Compound  System  Theory  Remark  Result
interstitial O near the GeO2/Ge(001) interface  z = 5.2 Å into a-GeO2 (z = 0 at interface 1), bonding neighbors: q = 0, 1 Ge + 1 O, and q = -2, 2 Ge  TASK  one site in one model; one charge is only metastable; the defect moves or rebonds away from this site; its depth differs with its charge; the same calculation in HSE06 missed its lab check  0/-2 CTL with respect to the VBM of Ge -0.08 eV
single Ge vacancy in the near-interface region of Al2O3 on (001)-oriented Ge  interface 1: upper (001) face of Ge next to Al2O3, distance into Ge: 4.7 Å, site coordination: 4 Ge  hybrid DFT (HSE06)  one site in one model; a metastable level; not converged with the cell's size; this method missed its lab check  0/-1 CTL with respect to the VBM of Ge 0.06 eV; E_CBM(Ge) − ε(0/-1) 0.61 eV; thermodynamic charge-state transition energy (0/-1) measured from the valence band top of amorphous Al2O3 2.34 eV; (0/-1) charge transition level below the CBM of amorphous Al2O3 3.10 eV
single Ge vacancy in the near-interface region of HfO2 on (001)-oriented Ge  interface 1: upper (001) face of Ge next to HfO2, distance into Ge: 7.5 Å, site coordination: 4 Ge  HISS  one site in one model; one charge is only metastable; not converged with the cell's size; an unsure charge correction; the same calculation in HSE06 missed its lab check  -3/-4 CTL with respect to the VBM of Ge 1.26 eV